Computed values

## strontium diiodide (space group Pbca)
the relaxation of a second structure type (r2SCAN) results
ΔEg^DFT (initial phase → rutile phase): -0.26 eV
volume change on transformation to the rutile structure: 15.3 %

## alpha-strontium dibromide
the relaxation of a second structure type (r2SCAN) results
ΔEg^DFT (initial phase → rutile phase): 0.00 eV
volume change on transformation to the rutile structure: 20.6 %